Simulation summary

Q: What does r²SCAN give for EuNaPO4 (space group Ama2)?
A: The calculated min. direct gap is 0.97 eV.

Task: estimate the HSEsol result for HfBrCl (space group P2_1/m).
Answer: calculated min. direct gap 1.15 eV, density ρ 6.48 g cm⁻³ and E_hull (compound itself excluded from the hull) 79 meV per atom

Q: What does HSE give for YbBaP2O6 (space group P312)?
A: The calculated min. direct gap is 2.33 eV.

Task: estimate the HSE result for Mn2OSe (space group P-4m2).
Answer: calculated min. direct gap 1.88 eV and density ρ 4.79 g cm⁻³

Q: What does r²SCAN give for La3O4 (space group P-3m1)?
A: The calculated min. direct gap is 0.52 eV.

Task: estimate the r²SCAN result for Ti2SiO5 (space group I4_1/amd).
Answer: calculated min. direct gap 0.46 eV

Task: estimate the HSE result for GaLi5O4 (space group Pmmn).
Answer: calculated min. direct gap 5.77 eV

Q: What does r²SCAN give for PdTiF6 (space group R-3)?
A: The calculated min. direct gap is 2.38 eV.

Q: What does r2SCAN+U give for CrVO4H (space group Pc)?
A: The calculated min. direct gap is 0.90 eV.

Task: estimate the HSE result for Cu3Mg2CaAs3 (space group R3m).
Answer: calculated min. direct gap 0.49 eV, density ρ 4.96 g cm⁻³ and E_hull (compound itself excluded from the hull) 70 meV per atom

When Ba2LaBiO6 (monoclinic double perovskite, C2/m) is measured, the optical gap is 1.77 eV (powder, diffuse reflectance).
Task: estimate the HSE result for Ba2LaBiO6 (space group I4/m).
Answer: calculated min. direct gap 3.77 eV

Q: What does HSE give for GeAsSe (space group P222_1)?
A: The calculated min. direct gap is 2.30 eV.